Task: estimate the RPBE + transition-state theory with r2SCAN vibrations result for calcium monosilicide (CaSi) in Cmcm (stoichiometric crystal) (remark: the same calculation in r2SCAN missed its lab check on diffusion in compounds; a lower path may exist).
Answer: diffusion activation energy Q of Ca along [100] for net transport, not tracer diffusion, at 300 °C 2.40 eV, log10 D_Ca (cm²/s) at 100 °C, ∥ a, net transport, not tracer -33.1, log10 D_Ca (cm²/s) at 300 °C, ∥ a, net transport, not tracer -21.8 and log10 D_Ca (cm²/s) at 400 °C, ∥ a, net transport, not tracer -18.7

Task: estimate the PBEsol + transition-state theory with r2SCAN vibrations result for Al4Ca in I4/mmm (0.2 at.% excess Al) (remark: the same calculation in r2SCAN missed its lab check on diffusion in compounds; a lower path may exist).
Answer: E_a(Ca, ⊥ c, 300 °C) for net transport, non-tracer 2.01 eV, log10 D of Ca (D in cm²/s, net transport, not tracer) at 100 °C, perpendicular to the c axis -34.7, log10 D of Ca (D in cm²/s, net transport, not tracer) at 300 °C, perpendicular to the c axis -25.2 and log10 D of Ca (D in cm²/s, net transport, not tracer) at 400 °C, perpendicular to the c axis -22.6